Simulation summary

- pyrite-type lead(IV) oxide in Pa-3, substitutional Al impurity at the Pb site (Al_Pb), 1 out of 16: AM05 (remark: doubtful: it includes the strain energy of another functional's geometry) energy of substitution -2.95 eV
- Yb2InGe2 (ytterbium indium germanide) in P4/mbm, substitutional Al impurity at the In site (Al_In), 1 out of 6: MACE-MPA-0 (machine-learned potential) energy of substitution 0.09 eV
- KBaSb (potassium barium antimonide) in F-43m, substitutional Te impurity at the Sb site (Te_Sb), 1 out of 8: SCAN+rVV10 (remark: doubtful) energy of substitution -0.75 eV
- MnAl (manganese aluminum) in P4/mmm, substitutional Sb impurity at the Al site (Sb_Al), 1 out of 16: PET-OMat-S (machine-learned potential) energy of substitution 1.37 eV
- Zr2NiGe2 (zirconium nickel germanide) in C2/m, substitutional Cu impurity at the Ni site (Cu_Ni), 1 out of 6: DFT-HSE06 (remark: doubtful: it includes the strain energy of another functional's geometry) energy of substitution 0.81 eV
- NiAg2Al5 in R3m, Au substituting for Ag (next to 6 Ag and 6 Al), 1 in 8: PET-MAD-S 1.6 (machine-learned potential) energy of substitution -0.47 eV
- CdSn5Te6 (cadmium tin telluride) in C2/m, substitutional Sb impurity at the Sn site (Sb_Sn) (site 1 of 3), 1 out of 15: OFR2 (remark: doubtful: it includes the strain energy of another functional's geometry) energy of substitution 0.65 eV
- PbS (lead sulphide) in P6_3/mmc, substitutional Sn impurity at the Pb site (Sn_Pb), 1 out of 18: DFT-HSE06 (remark: doubtful: it includes the strain energy of another functional's geometry) energy of substitution 0.49 eV
- Ti5Ta3C4 (titanium tantalum carbide) in Cm, substitutional Si impurity at the C site (Si_C) (next to 2 Ta and 4 Ti), 1 out of 8: MS1 (remark: doubtful: it includes the strain energy of another functional's geometry) energy of substitution 3.51 eV
- ordered NbMoS1.5Se2.5 in P3m1, substitutional As impurity at the Se site (As_Se) (site 2 of 5), 1 out of 15: PET-OMat-S (machine-learned potential) (remark: doubtful: it includes the strain energy of another functional's geometry) energy of substitution 1.14 eV
- Ag2FeSnSe4 in Pmn21, Pb substituting for Sn, 1 in 4: TM (remark: doubtful: it includes the strain energy of another functional's geometry) energy of substitution 0.66 eV
- Sc5GeTe5 in P-1, substitutional I impurity at the Te site (I_Te) (site 3 of 3), 1 out of 15: r2SCAN+SOC (remark: doubtful: it includes the strain energy of another functional's geometry) energy of substitution 0.47 eV